Computed values

formula  space group  system  functional  remark  result  measured
hexagonal Cu6InSn  P-6m2  -  SevenNet-l3i5 (machine-learned potential)  -  C44 29.57 GPa; Poisson's ratio (Hill) 0.408; longitudinal sound speed in the polycrystalline material 3.954 km/s; transverse acoustic velocity vT in polycrystalline form 1.558 km/s; Debye temperature derived from elastic moduli 216.2 K  -
hexagonal NiCuIn2  P-6m2  -  PET-OMat-S (machine-learned potential)  -  C44 47.54 GPa; Poisson's ratio (Hill) 0.369  -
trigonal K2AlF6  P-3m1  at p = 15 GPa  PET-MAD-S 1.6 (machine-learned potential)  -  C44 43.60 GPa; Poisson's ratio (Hill) 0.337; longitudinal sound speed in the polycrystalline material 6.561 km/s; transverse acoustic velocity vT in polycrystalline form 3.253 km/s; Debye temperature derived from elastic moduli 490.3 K  -
trigonal Ag2CeN2  P-3m1  -  PET-OMat-S (machine-learned potential)  -  C44 52.03 GPa; Poisson's ratio (Hill) 0.315; longitudinal sound speed in the polycrystalline material 4.542 km/s; transverse acoustic velocity vT in polycrystalline form 2.361 km/s; Debye temperature derived from elastic moduli 315.7 K  -
rhombohedral Sn5STe4  R-3m  -  MACE-MPA-0 (machine-learned potential)  -  C44 32.18 GPa; Poisson's ratio (Hill) 0.285; longitudinal sound speed in the polycrystalline material 3.333 km/s; transverse acoustic velocity vT in polycrystalline form 1.827 km/s; Debye temperature derived from elastic moduli 193.0 K  -
LaYScAlO6  R3  -  MACE-MPA-0+D3(BJ) (machine-learned potential)  -  C44 78.75 GPa; Poisson's ratio (Hill) 0.275; longitudinal sound speed in the polycrystalline material 7.172 km/s; transverse acoustic velocity vT in polycrystalline form 3.998 km/s; Debye temperature derived from elastic moduli 582.8 K  -
trigonal Nb2C  P-3m1  -  SevenNet-l3i5 (machine-learned potential)  -  C44 57.72 GPa; Poisson's ratio (Hill) 0.333; longitudinal sound speed in the polycrystalline material 6.338 km/s; transverse acoustic velocity vT in polycrystalline form 3.175 km/s; Debye temperature derived from elastic moduli 436.7 K  Nb2C (phase not stated): Debye temperature 411 K
rhombohedral Ge3Sn2S2Te3  R3m  -  PET-OMat-S (machine-learned potential)  -  C44 20.15 GPa; Poisson's ratio (Hill) 0.284; longitudinal sound speed in the polycrystalline material 3.069 km/s; transverse acoustic velocity vT in polycrystalline form 1.686 km/s; Debye temperature derived from elastic moduli 186.1 K  -
trigonal Hf3ZrS7Se  P3m1  -  PET-OMat-S+D3(BJ) (machine-learned potential)  -  C44 14.33 GPa; Poisson's ratio (Hill) 0.220  -
Ru3Mo3Ni2  P4mm  -  MACE-MPA-0 (machine-learned potential)  -  C44 118.8 GPa; Poisson's ratio (Hill) 0.337; longitudinal sound speed in the polycrystalline material 6.232 km/s; transverse acoustic velocity vT in polycrystalline form 3.094 km/s; Debye temperature derived from elastic moduli 430.5 K  -
ScNi2TaO6  R3  -  CHGNet 0.3.0 (machine-learned potential)  -  C44 55.56 GPa; Poisson's ratio (Hill) 0.327; longitudinal sound speed in the polycrystalline material 5.596 km/s; transverse acoustic velocity vT in polycrystalline form 2.838 km/s; Debye temperature derived from elastic moduli 424.0 K  -
hexagonal Zr2Cr2AlC3  P63/mmc  -  MACE-MPA-0 (machine-learned potential)  -  C44 134.0 GPa; Poisson's ratio (Hill) 0.245; longitudinal sound speed in the polycrystalline material 7.359 km/s; transverse acoustic velocity vT in polycrystalline form 4.278 km/s; Debye temperature derived from elastic moduli 613.6 K  -
rhombohedral In4Al3As4P3  R3m  -  PET-OMAD-S (machine-learned potential)  -  C44 26.99 GPa; Poisson's ratio (Hill) 0.292; empirical Vickers hardness estimate 4.672 GPa; longitudinal sound speed in the polycrystalline material 4.849 km/s; transverse acoustic velocity vT in polycrystalline form 2.628 km/s; Debye temperature derived from elastic moduli 299.8 K  -
rhombohedral Ta2W3Ti2  R-3m  -  EAM (force field)  -  C44 77.95 GPa; Poisson's ratio (Hill) 0.309; longitudinal sound speed in the polycrystalline material 4.769 km/s; transverse acoustic velocity vT in polycrystalline form 2.507 km/s; Debye temperature derived from elastic moduli 325.3 K  -
tetragonal ZnCdTe2  P-4m2  -  MACE-MPA-0 (machine-learned potential)  -  C44 21.57 GPa; Poisson's ratio (Hill) 0.328; longitudinal sound speed in the polycrystalline material 3.334 km/s; transverse acoustic velocity vT in polycrystalline form 1.688 km/s; Debye temperature derived from elastic moduli 175.4 K  -
trigonal MgCd3Se2Te2  P3m1  -  PET-MAD-S 1.6+D3(BJ) (machine-learned potential)  -  C44 8.50 GPa; Poisson's ratio (Hill) 0.376; longitudinal sound speed in the polycrystalline material 3.350 km/s; transverse acoustic velocity vT in polycrystalline form 1.494 km/s; Debye temperature derived from elastic moduli 159.8 K  -
hexagonal Ag3C  P6322  -  PET-OMat-S (machine-learned potential)  -  C44 24.78 GPa; Poisson's ratio (Hill) 0.388; longitudinal sound speed in the polycrystalline material 3.638 km/s; transverse acoustic velocity vT in polycrystalline form 1.554 km/s; Debye temperature derived from elastic moduli 208.8 K  -
rhombohedral Ga4Al3N7  R3m  -  PET-OMAD-S (machine-learned potential)  -  C44 136.0 GPa; Poisson's ratio (Hill) 0.227; longitudinal sound speed in the polycrystalline material 8.728 km/s; transverse acoustic velocity vT in polycrystalline form 5.188 km/s; Debye temperature derived from elastic moduli 824.3 K  -
tetragonal Mn2Pt2PdNi  P4mm  -  PET-OMat-S (machine-learned potential)  -  C44 89.11 GPa; Poisson's ratio (Hill) 0.323; longitudinal sound speed in the polycrystalline material 4.171 km/s; transverse acoustic velocity vT in polycrystalline form 2.131 km/s; Debye temperature derived from elastic moduli 292.4 K  -
rhombohedral InGaAl5As7  R3m  -  PET-OMAD-S (machine-learned potential)  -  C44 29.50 GPa; Poisson's ratio (Hill) 0.276; empirical Vickers hardness estimate 5.110 GPa; longitudinal sound speed in the polycrystalline material 5.077 km/s; transverse acoustic velocity vT in polycrystalline form 2.825 km/s; Debye temperature derived from elastic moduli 326.5 K  -
trigonal RbCoO6Cl  P312  -  MACE-MPA-0 (machine-learned potential)  -  C44 10.61 GPa; Poisson's ratio (Hill) 0.314; longitudinal sound speed in the polycrystalline material 5.030 km/s; transverse acoustic velocity vT in polycrystalline form 2.617 km/s; Debye temperature derived from elastic moduli 362.1 K  -
tetragonal CoNi8  I4/mmm  -  SevenNet-0 (machine-learned potential)  -  C44 113.7 GPa; Poisson's ratio (Hill) 0.339; longitudinal sound speed in the polycrystalline material 6.066 km/s; transverse acoustic velocity vT in polycrystalline form 2.997 km/s; Debye temperature derived from elastic moduli 452.7 K  -
hexagonal Ba2SrCl6  P-62m  fixed Ba2SrBr6 cell  PBEsol  -  C44 8.88 GPa  -
tetragonal Sr2IrPt3Al4  P-4m2  -  PET-OMAD-S (machine-learned potential)  -  C44 41.95 GPa; Poisson's ratio (Hill) 0.341; longitudinal sound speed in the polycrystalline material 4.094 km/s; transverse acoustic velocity vT in polycrystalline form 2.013 km/s; Debye temperature derived from elastic moduli 252.1 K  -
rhombohedral CoNi3GeSi3  R3  -  SevenNet-l3i5 (machine-learned potential)  -  C44 39.45 GPa; Poisson's ratio (Hill) 0.386; longitudinal sound speed in the polycrystalline material 5.653 km/s; transverse acoustic velocity vT in polycrystalline form 2.440 km/s; Debye temperature derived from elastic moduli 360.9 K  -
tetragonal BeHg4Se5  I-4  -  PBEsol  -  C44 26.78 GPa; Poisson's ratio (Hill) 0.349; longitudinal sound speed in the polycrystalline material 3.224 km/s; transverse acoustic velocity vT in polycrystalline form 1.551 km/s; Debye temperature derived from elastic moduli 175.4 K  -
tetragonal Fr2NiH4  I4/mmm  fixed Fr2PtH4 cell  PET-MAD-S 1.6 (machine-learned potential)  -  C44 3.69 GPa; Poisson's ratio (Hill) 0.272; longitudinal sound speed in the polycrystalline material 1.878 km/s; transverse acoustic velocity vT in polycrystalline form 1.051 km/s; Debye temperature derived from elastic moduli 115.4 K  -
cubic UGe3  Pm-3m  -  rVV10  -  C44 68.47 GPa; Poisson's ratio (Hill) 0.265; longitudinal sound speed in the polycrystalline material 4.180 km/s; transverse acoustic velocity vT in polycrystalline form 2.362 km/s; Debye temperature derived from elastic moduli 291.9 K  -
tetragonal MgZn7Te8  I-42m  -  PET-OMAD-S (machine-learned potential)  -  C44 28.43 GPa; Poisson's ratio (Hill) 0.302; longitudinal sound speed in the polycrystalline material 3.707 km/s; transverse acoustic velocity vT in polycrystalline form 1.975 km/s; Debye temperature derived from elastic moduli 214.7 K  -
trigonal Cd5HgS4Se2  P3m1  -  SevenNet-0 (machine-learned potential)  -  C44 12.10 GPa; Poisson's ratio (Hill) 0.368; longitudinal sound speed in the polycrystalline material 3.548 km/s; transverse acoustic velocity vT in polycrystalline form 1.620 km/s; Debye temperature derived from elastic moduli 179.8 K  -
rhombohedral Rb2K2SnBi2  R-3m  -  MACE-MPA-0 (machine-learned potential)  -  C44 3.38 GPa; Poisson's ratio (Hill) 0.316; longitudinal sound speed in the polycrystalline material 2.195 km/s; transverse acoustic velocity vT in polycrystalline form 1.140 km/s; Debye temperature derived from elastic moduli 101.8 K  -
Mn6GaSn  P4/mmm  -  PBEsol  not the ground state; doubtful  C44 115.4 GPa; Poisson's ratio (Hill) 0.280; longitudinal sound speed in the polycrystalline material 5.301 km/s; transverse acoustic velocity vT in polycrystalline form 2.931 km/s; Debye temperature derived from elastic moduli 416.8 K  -